GeF<sub>4</sub>(NH<sub>3</sub>) → GeF<sub>4</sub> + NH<sub>3</sub> (gas phase) was studied in ωB97M-V//ωB97X-D3(BJ) (remark: not checked against measurements), where its bond dissociation energy (BDE) at 0 K equals 0.72 eV.
the gas-phase dissociation Mo(tBu)F5 → Mo(tBu)F4 + F was studied in r²SCAN-D4//ωB97X-D3(BJ) (remark: not checked against measurements), where its bond dissociation energy (BDE) at 0 K equals 3.75 eV.
Within CCSD(T)//ωB97X-D3(BJ), the Pt(CO)<sub>2</sub> + Cl channel of gas-phase PtCl(CO)<sub>2</sub> dissociation (remark: not checked against measurements) is found to have a bond dissociation energy (BDE) at 0 K of 1.95 eV.
Within B2GP-PLYP-D3(BJ)//ωB97X-D3(BJ), Co(CO)(NO)(PF<sub>3</sub>) → Co(CO)(NO) + PF<sub>3</sub> (gas phase) (remark: not checked against measurements) is found to have a bond dissociation energy (BDE) at 0 K of 1.33 eV.
the gas-phase dissociation WOCl4(OH2) → WOCl4 + H2O was studied in B2GP-PLYP-D3(BJ)//ωB97X-D3(BJ) (remark: not checked against measurements), where its bond dissociation energy (BDE) at 0 K equals 0.63 eV.
Within PBE0-D3(BJ)//ωB97X-D3(BJ), the gas-phase dissociation Ge(SMe)4 → Ge(SMe)3 + SMe (remark: not checked against measurements) is found to have a bond dissociation energy (BDE) at 0 K of 3.03 eV.
TiCl<sub>2</sub>(OH)<sub>2</sub> → TiCl<sub>2</sub>(OH) + OH (gas phase) was studied in CCSD(T)//ωB97X-D3(BJ) (remark: not checked against measurements; some of this molecule's thresholds have a large triples correction), where its bond dissociation energy (BDE) at 0 K equals 4.51 eV.
the gas-phase dissociation TiH2Cl → TiH2 + Cl was studied in ωB97M-V//ωB97X-D3(BJ) (remark: not checked against measurements), where its bond dissociation energy (BDE) at 0 K equals 4.65 eV.
the gas-phase dissociation SiMe2(iBu) → SiMe(iBu) + CH3 was studied in ωB97M-V//ωB97X-D3(BJ) (remark: not checked against measurements), where its bond dissociation energy (BDE) at 0 K equals 2.56 eV.
the gas-phase dissociation Si(NEtMe)(OMe)3 → Si(NEtMe)(OMe)2 + OCH3 was studied in B2GP-PLYP-D3(BJ)//ωB97X-D3(BJ) (remark: not checked against measurements), where its bond dissociation energy (BDE) at 0 K equals 5.25 eV.
the CF + C channel of gas-phase C<sub>2</sub>F dissociation (parent molecule: fluoroethynyl radical) was studied in B2GP-PLYP-D3(BJ)//ωB97X-D3(BJ) (remark: not checked against measurements), where its bond dissociation energy (BDE) at 0 K equals 5.13 eV.
Within r²SCAN-D4//ωB97X-D3(BJ), the gas-phase dissociation GeH3(vinyl) → GeH2(vinyl) + H (remark: not checked against measurements) is found to have a bond dissociation energy (BDE) at 0 K of 3.36 eV.
Within ωB97M-V//ωB97X-D3(BJ), gas-phase PH homolysis to P and H (remark: not checked against measurements) is found to have a bond dissociation energy (BDE) at 0 K of 3.10 eV.
the gas-phase dissociation C2H3F → CH2=CF + H (parent molecule: fluoroethylene) was studied in r²SCAN-D4//ωB97X-D3(BJ) (remark: not checked against measurements), where its bond dissociation energy (BDE) at 0 K equals 4.54 eV.
Within PBE0-D3(BJ)//ωB97X-D3(BJ), the gas-phase dissociation AlCl2(NCO) → AlCl(NCO) + Cl (remark: not checked against measurements) is found to have a bond dissociation energy (BDE) at 0 K of 4.89 eV.
Within ωB97M-V//ωB97X-D3(BJ), the gas-phase dissociation Si(NH2)(NMe2)3 → Si(NMe2)3 + NH2 (remark: not checked against measurements) is found to have a bond dissociation energy (BDE) at 0 K of 4.83 eV.
the gas-phase dissociation GeCl3(dmae) → GeCl3 + dmae (dmae: 2-dimethylaminoethoxo) was studied in B2GP-PLYP-D3(BJ)//ωB97X-D3(BJ) (remark: not checked against measurements), where its bond dissociation energy (BDE) at 0 K equals 3.98 eV.
the gas-phase dissociation NiCl2(C2H4) → NiCl2 + C2H4 was studied in ωB97M-V//ωB97X-D3(BJ) (remark: not checked against measurements), where its bond dissociation energy (BDE) at 0 K equals 0.59 eV.
the gas-phase dissociation AlMe2(GeH3) → AlMe2 + GeH3 was studied in CCSD(T)//ωB97X-D3(BJ) (remark: not checked against measurements), where its bond dissociation energy (BDE) at 0 K equals 3.03 eV.
Within PBE0-D3(BJ)//ωB97X-D3(BJ), the gas-phase dissociation SiMe3(NEt2) → SiMe2(NEt2) + CH3 (remark: not checked against measurements) is found to have a bond dissociation energy (BDE) at 0 K of 3.70 eV.
the Zn(OAc) + Cl channel of gas-phase ZnCl(OAc) dissociation was studied in ωB97M-V//ωB97X-D3(BJ) (remark: not checked against measurements), where its bond dissociation energy (BDE) at 0 K equals 4.46 eV.
the Ge(OH)<sub>2</sub> + O channel of gas-phase GeO(OH)<sub>2</sub> dissociation was studied in r²SCAN-D4//ωB97X-D3(BJ) (remark: not checked against measurements), where its bond dissociation energy (BDE) at 0 K equals 3.59 eV.
Within ωB97M-V//ωB97X-D3(BJ), HfH<sub>3</sub>(SH) → HfH<sub>3</sub> + SH (gas phase) (remark: not checked against measurements) is found to have a bond dissociation energy (BDE) at 0 K of 4.33 eV.
the gas-phase dissociation tBuBr → CH3CBrCH3 + CH3 (parent molecule: tert-butyl bromide) was studied in ωB97M-V//ωB97X-D3(BJ) (remark: not checked against measurements), where its bond dissociation energy (BDE) at 0 K equals 3.73 eV.